First-principles data

- Al substituting for Ni at the (110) twin boundary in MnP-type NiSi, one solute atom per 0.68 nm²: RPBE (remark: not checked against measurements) segregation energy at the most stable site, relative to a substitutional site in bulk NiSi (negative = favorable segregation) -0.58 eV